We ran PBEsol on a single Mo atom adsorbed at a close-packed step of Au(100) (remark: the same calculation in r2SCAN+rVV10 missed its lab check on barriers; the adatom is metastable, as it's lower once it enters or rearranges the surface) and found that its barrier to adatom hopping along the ascending step edge, on the lower terrace side is 0.605 eV. When a single Nb adatom at a close-packed step of V(110) is calculated with RPBE (remark: the same calculation in r2SCAN+rVV10 missed its lab check on barriers; the program warned about an electronic state), the barrier to adatom hopping along the ascending step edge, on the lower terrace side is 0.212 eV. We ran r²SCAN+rVV10 on a single Al adatom at a B step (with a triangular microfacet) of Zn(0001) (remark: this method missed its lab check on barriers; the adatom is metastable, as it's lower once it enters or rearranges the surface) and found that its barrier to adatom hopping along the ascending step edge, on the lower terrace side is 0.207 eV and its step-edge exchange barrier for downward transport, referenced to the adatom at the upper edge is 0.001 eV. When isolated W(ads) at step B (triangular microfacet) of Al(111) is calculated with r²SCAN+rVV10 (remark: this method missed its lab check on barriers; the adatom is metastable, as it's lower once it enters or rearranges the surface; it may sink or react before it hops; the adatom is partly embedded, or the surface buckles under it), the barrier to adatom hopping along the ascending step edge, on the lower terrace side is 0.352 eV. When a single Hf atom adsorbed at a close-packed step of Nb(110) is calculated with r²SCAN+rVV10 (remark: this method missed its lab check on barriers; the slab's magnetism may be an artefact), the barrier to adatom hopping along the ascending step edge, on the lower terrace side is 0.331 eV and the step-edge exchange barrier for downward transport, referenced to the adatom at the upper edge is 0.476 eV. When an isolated Mg adatom at the A step of stepped Co(0001) (square microfacet) is calculated with RPBE (remark: the same calculation in r2SCAN+rVV10 missed its lab check on barriers; the program warned about an electronic state), the barrier to adatom hopping along the ascending step edge, on the lower terrace side is 0.122 eV.